DFT results

r²SCAN+rVV10 run on Nb3TeI7 in P3m1 finished: formation energy = -0.68 eV/atom
r2SCAN meta-GGA run on Pt5P2 in C2/c finished: formation energy = -0.45 eV/atom
r²SCAN+U run on SrNi₂Fe(PO₄)₃ in Imma finished: formation energy = -2.38 eV/atom
r2SCAN meta-GGA run on CsTa(PO₄)₂ in C2/m finished: formation energy = -2.69 eV/atom
r²SCAN+rVV10 run on SrZrSe3 in Pnma finished: formation energy = -1.90 eV/atom
r2SCAN meta-GGA run on AgB3O5 in Pna21 finished: formation energy = -2.18 eV/atom
r2SCAN meta-GGA run on double perovskite LiNd₂OsO₆ finished: formation energy = -2.67 eV/atom
r2SCAN meta-GGA run on Mg₃Ta₂O₈ in C2/c finished: formation energy = -3.05 eV/atom
r2SCAN meta-GGA run on selenospinel CuRh₂Se₄ finished: formation energy = -0.48 eV/atom
r2SCAN meta-GGA run on BaPd(SeO₃)₂ in C2/c finished: formation energy = -1.39 eV/atom
r2SCAN meta-GGA run on NaCl-type sodium hydride finished: formation energy = -0.29 eV/atom [experiment: formation enthalpy -14 kcal/mol (rock-salt)]
r²SCAN+rVV10 run on Bi3AsS3 in P21/m finished: formation energy = -0.27 eV/atom
r²SCAN+U run on TiTa₂O₆ in P4₂/mnm finished: formation energy = -3.14 eV/atom
r²SCAN+rVV10 run on Cr2ZrO8 in P-3m1 finished: formation energy = -2.29 eV/atom
r2SCAN meta-GGA run on RbTmO2 in R-3m finished: formation energy = -3.04 eV/atom
r2SCAN meta-GGA run on Er₂NiAs₂ in P6₃/mmc finished: formation energy = -1.41 eV/atom
r2SCAN meta-GGA run on LaPdP in P63/mmc finished: formation energy = -1.44 eV/atom
r²SCAN+rVV10 run on Zr₅Te₆ in P3̄m1 finished: formation energy = -1.06 eV/atom
r2SCAN meta-GGA run on Sc₅Sb₄S in I4/mmm finished: formation energy = -1.27 eV/atom
r2SCAN meta-GGA run on gallium fluoride (GaF₃) in Cmcm finished: formation energy = -2.89 eV/atom [experiment: GaF3 (hexagonal, R-3c): formation enthalpy -3.0134 eV/atom]
r²SCAN+rVV10 run on Rb₆CaI₈ in R3̄ finished: formation energy = -1.73 eV/atom
r2SCAN meta-GGA run on CdZn₄Se₄S in Imm2 finished: formation energy = -0.85 eV/atom
r2SCAN meta-GGA run on ReTeS in F4̄3m finished: formation energy = -0.45 eV/atom
r²SCAN+rVV10 run on ordered Mg₀.₂Cd₀.₈Se in I4̄ finished: formation energy = -0.87 eV/atom
r²SCAN+rVV10 run on elpasolite Cs₂LiLuCl₆ finished: formation energy = -2.52 eV/atom
r2SCAN meta-GGA run on melilite-type Eu₂MgSi₂O₇ finished: formation energy = -3.19 eV/atom
r2SCAN meta-GGA run on CaAg₂GaF₈ in P2/m finished: formation energy = -2.52 eV/atom
r2SCAN meta-GGA run on Lu3Y13O24 in C2 finished: formation energy = -3.87 eV/atom
r2SCAN meta-GGA run on ZnScInS4 in Imma finished: formation energy = -1.32 eV/atom
r2SCAN meta-GGA run on Rb₂NaRhF₆ in Fm3̄m finished: formation energy = -2.66 eV/atom
r2SCAN meta-GGA run on SrPtF₆ in P3̄1c finished: formation energy = -2.60 eV/atom
r²SCAN+U+rVV10 run on CoSb₂O₃Br₂ in P1̄ finished: formation energy = -1.23 eV/atom